First-principles data

Calculations on Sc on Hf's site next to Y on Hf's site in monoclinic HfO2 [P21/c] (charge -1, spin 1/2, about C1 symmetry, nucleus: Hf with 7 O at 2.03 to 2.22 Å, 2.22 Å from the atom with the most spin) with HSE06 (remark: this charge is never the stable one; the isotropic part lacks core polarization) yield a ¹⁷⁷Hf A-tensor eigenvalue of smallest magnitude of -13.7 MHz, a principal component of A(¹⁷⁷Hf) with the second-largest magnitude of -14.5 MHz and a hafnium-177 hyperfine interaction tensor eigenvalue farthest from zero of -16.1 MHz.
With HSE06, we obtain for Sr on Hf's site next to interstitial H in HfZrO4 [Pc] (polar orthorhombic phase, Hf and Zr in alternate (001) planes, charge 0, spin 1/2, about C1 symmetry, nucleus: Hf with 7 O at 2.03 to 2.25 Å, 2.09 Å from the atom with the most spin) (remark: this charge is never the stable one; the isotropic part lacks core polarization) a ¹⁷⁷Hf A-tensor eigenvalue of smallest magnitude of -24.1 MHz, a principal component of A(¹⁷⁷Hf) with the second-largest magnitude of -25.6 MHz and a hafnium-177 hyperfine interaction tensor eigenvalue farthest from zero of -27.4 MHz.